Calculated properties

We ran HSE06@PBE on In3GaSe2S2 (P3m1) (+1.5% biaxial strain in the (0001) plane) and found that its calculated largest gap near E_F is 0.560 eV and its calculated HOMO-LUMO gap is 0.560 eV.
When Ge replacing B in AlBAs2 (R3m) (substituted fraction x = 1/7) is calculated with GGA-PBE, the calculated largest gap near E_F is 0.204 eV and the calculated HOMO-LUMO gap is 0.000 eV.
We ran GGA-PBE on In2GaAlO6 (P-6m2) and found that its calculated largest gap near E_F is 1.887 eV and its calculated HOMO-LUMO gap is 1.887 eV.
We ran HSE06@PBE on InGa5N6 (R3) and found that its calculated largest gap near E_F is 2.616 eV and its calculated HOMO-LUMO gap is 2.616 eV.
When Ge3Si7 (C2) is calculated with HSE06@PBE, the calculated largest gap near E_F is 1.140 eV and the calculated HOMO-LUMO gap is 1.140 eV. In experiments on Si0.7Ge0.3 (alloy, amorphous), the optical gap is 1.55 eV (film, hydrogenated (a-Si1-xGex:H), glow discharge).
We ran revPBE on a neutral Ni vacancy in hexagonal caesium nickel fluoride (P6_3/mmc) (supercell of 30 atoms) and found that its calculated largest gap near E_F is 1.520 eV and its calculated HOMO-LUMO gap is 0.084 eV.
We ran HSE06@PBE on a neutral La vacancy (site 1 of 2) in La2HfWO8 (Pc) (supercell of 24 atoms) and found that its calculated largest gap near E_F is 2.013 eV, its calculated HOMO-LUMO gap is 1.556 eV, its cell spin magnetic moment is 3 μ_B and its max. atomic spin moment m_s is 0.395 μ_B.
We ran GGA-PBEsol on a neutral W vacancy in cubic sodium wolframate (supercell of 56 atoms) and found that its calculated largest gap near E_F is 2.201 eV and its calculated HOMO-LUMO gap is 2.201 eV.